{"formula": "Cu₃Pt₉B₅", "sg": "P6̄2m, No. 189", "xc": "r²SCAN+SOC", "density of states within about 0.4 eV of the Fermi energy [states/eV per atom]": 0.271}
{"formula": "AgAu₂Pd₆", "sg": "C2/m, No. 12", "case": "neutral silver vacancy defect (v_Ag), supercell size: 36 atoms", "xc": "N12", "density of states within about 0.4 eV of the Fermi energy [states/eV per atom]": 1.333}